Simulation summary

a-Al₂O₃ with a crystalline Mo₃Nb metal gate, interfacial oxygen 2 nm⁻² was studied in r2SCAN (remark: a learned potential made the glass; this method failed its lab check), where its eWF equals 4.070 eV. Within r2SCAN, a-HfO₂ with a crystalline MoN metal gate, interfacial oxygen 2 nm⁻² (remark: a learned potential made the glass; this method failed its lab check) is found to have an eWF of 4.558 eV.